Computed values

When rock-salt NbC in Fm-3m (+5.4% shear strain between [110] and [001]) is calculated with rSCAN, the density of states within about 0.2 eV of the Fermi level is 0.353 states/eV per atom, the mean Fermi velocity is 8.263 10⁵ m/s, the energy relative to the unstrained cell is 18.38 meV/atom and the shear stress is 9.820 GPa.

We ran DFT (r2SCAN) on stannite copper manganese tin selenide ((001) biaxial strain, ε = -1%) and found that its density of states within about 0.2 eV of the Fermi level is 0.045 states/eV per atom, its spin polarisation near the Fermi level is 59.20 %, its largest spin moment on one atom is 4.387 μB, its energy relative to the unstrained cell is 0.994 meV/atom and its mean in-plane stress, positive in tension is -0.676 GPa.

When CSi3 in P-6m2 ((0001) biaxial strain, ε = +0.75%) is calculated with DFT (LDA), the density of states within about 0.2 eV of the Fermi level is 0.149 states/eV per atom.

We ran DFT (LDA) on CoNiW2Sb4 (cobalt nickel tungsten antimonide) in P-3m1 and found that its density of states within about 0.2 eV of the Fermi level is 0.449 states/eV per atom.

We ran vdW-DF3-opt2 on Hf3BN2 in Immm and found that its density of states within about 0.2 eV of the Fermi level is 0.232 states/eV per atom.

We ran r2SCAN+rVV10 on the Ti-Co-Ni compound TiCo2Ni in P4/mmm (remark: doubtful) and found that its density of states within about 0.2 eV of the Fermi level is 0.519 states/eV per atom, its mean Fermi velocity is 3.108 10⁵ m/s, its spin polarisation near the Fermi level is -87.35 % and its largest spin moment on one atom is 1.323 μB.

When the Au-In compound Au2In in I4/mmm is calculated with AM05, the density of states within about 0.2 eV of the Fermi level is 0.325 states/eV per atom, the mean Fermi velocity is 11.23 10⁵ m/s, the shear modulus (Hill average) is 18.79 GPa, the Young's modulus (Hill average) is 53.35 GPa, the elastic constant C11 is 110.8 GPa and the elastic constant C12 is 96.09 GPa.

We ran hybrid DFT (HSE06) on BaLaAu2As2 (barium lanthanum gold arsenide) in P-3m1 and found that its density of states within about 0.2 eV of the Fermi level is 0.364 states/eV per atom.

When the Ti-Fe-Zn compound Ti3Fe2Zn in P4/mmm (at 5 GPa) is calculated with HSEsol, the density of states within about 0.2 eV of the Fermi level is 0.159 states/eV per atom.

When NiCrF6 in R-3 is calculated with DFT-PBEsol (remark: not the ground state), the density of states within about 0.2 eV of the Fermi level is 0.848 states/eV per atom, the spin polarisation near the Fermi level is 96.50 % and the largest spin moment on one atom is 1.847 μB.

We ran DFT-PBEsol on the Ca-Ni-Li-Zn compound CaNi2LiZn2 in P-3m1 and found that its density of states within about 0.2 eV of the Fermi level is 0.472 states/eV per atom.

We ran HISS on HfCuZn6 in P4/mmm and found that its density of states within about 0.2 eV of the Fermi level is 0.242 states/eV per atom.

We ran DFT (LDA) on Ti3N2 (titanium nitride) in R-3c and found that its density of states within about 0.2 eV of the Fermi level is 0.430 states/eV per atom.

When the Ta-Os-In compound TaOs2In in Fm-3m is calculated with DFT (r2SCAN), the density of states within about 0.2 eV of the Fermi level is 0.033 states/eV per atom.

When Sn2Se3Te in P3m1 is calculated with r2SCAN+rVV10, the density of states within about 0.2 eV of the Fermi level is 0.164 states/eV per atom.

We ran WC on ordered NiGa0.5Al0.5 in P63/mmc and found that its density of states within about 0.2 eV of the Fermi level is 0.453 states/eV per atom and its energy relative to the Fm-3m structure is 39.31 meV/atom.